Task: estimate the HSE06 result for monoclinic Ag4Al3 (010) (Cm) (4.4 Å slab).
Answer: WF 4.42 eV